First-principles data

CeHf₃Si₄ (cerium hafnium silicide) (space group Pm), [100] axis strained uniaxially by -0.5%
functional: r2SCAN meta-GGA
largest Ce–ligand distance in the first coordination shell: 3.056 Å
mean lateral strain ε_lat: 0.129 %

CeSi (space group Pnma), -2% uniaxial strain along [010]
functional: DFT (PBE)
largest Ce–ligand distance in the first coordination shell: 3.228 Å
mean lateral strain ε_lat: 0.525 %